First-principles data

compound & space group & case & expt. & theory & remark & surface energy [J/m2] \\
\hline
Cu6GeWS8 (1 1 0) surface & F-43m & - & - & r2SCAN & may be polar & 0.83 \\
ordered Ge0.625Si0.375O2 (1 0 2) surface & C2 & - & - & r2SCAN & - & 1.45 \\
LuCo2Zn4 (3 1 0) surface & I4/mmm & - & - & r2SCAN & - & 1.58 \\
Zr3S (1 0 -1) surface & Cm & - & - & r2SCAN & - & 1.13 \\
MnFeRuO6 (2-1-12) surface & P312 & - & - & r2SCAN+U & - & 1.22 \\
SiO2 (2 1 1) surface & I-42d & - & SiO2 (amorphous): mean surface energy 0.259 J/m² (296 K, heat of solution) & r2SCAN & may be polar & 1.98 \\
GeS2 & I-42d & (100) surface & - & r2SCAN & - & 0.53 \\
Cs2SbCl6 (1 1 0) surface & I4_1/amd & - & - & r2SCAN & - & 0.12 \\
LiAg2Cl3 (11-23) surface & P-3m1 & - & - & r2SCAN & - & 0.28 \\
Hg3Cd4Te6I2 (3 1 0) surface & Cm & - & - & r2SCAN & - & 0.17 \\
V5B2As & I4/mcm & (001) surface & - & PBEsol & - & 2.59 \\
MnFe2O4 (10-10) surface & R-3 & - & - & r2SCAN+U & - & 0.93 \\
MnCoB (0 0 1) surface & Pmma & - & - & r2SCAN & - & 2.82 \\
Al2SiO5 (0 1 1) surface & Pbam & - & - & r2SCAN & - & 1.51 \\
V8ReGe (1 1 2) surface & P2/m & - & - & PBEsol & - & 2.74 \\
AlPO4 (0 1 1) surface & Imma & - & - & r2SCAN & - & 0.46 \\
TaOs8C (0 1 0) surface & Cmcm & - & - & r2SCAN & - & 3.21 \\
Li2O (11-20) surface & P-6 & - & - & r2SCAN & perhaps lowered by a distortion & 0.74 \\
Mn11W3N14 & C2 & (10-1) surface & - & r2SCAN & - & 1.80 \\
ordered Hf0.125Ti0.875 (11-21) surface & P-6m2 & - & - & r2SCAN & - & 2.22 \\
PbHfF6 (1 1 0) surface & Cmme & - & - & r2SCAN & - & 0.40 \\
Cs4(CN)Cl3 (0 1 1) surface & Aem2 & - & - & r2SCAN & - & 0.17 \\
MnCo3Ga8 & P4/mmm & (210) surface & - & r2SCAN & - & 1.43 \\
B3O3N (0 2 1) surface & Cm & - & - & r2SCAN & - & 1.02 \\
CuS2 (1 0 0) surface & Pa-3 & - & - & r2SCAN+rVV10 & - & 0.47 \\
V12Ni3Ga4N4S (01-12) surface & R3 & no spin & - & r2SCAN & - & 2.39 \\
MgVSiO4 (3 1 0) surface & Imma & - & - & r2SCAN+U & may be polar & 1.72 \\
AgFe2OF5 & Pmma & (001) surface & - & r2SCAN+U & - & 0.63 \\
Ca2ZrS4 & Pnma & (101) surface & - & r2SCAN+rVV10 & - & 0.77 \\
Zr2ZnN (0 1 0) surface & Cmcm & - & - & r2SCAN & - & 1.66 \\
FeSi (1 1 0) surface & C2/m & - & - & r2SCAN & - & 1.87 \\
NaCaAs (3 3 1) surface & F-43m & - & - & r2SCAN & may be polar & 0.60 \\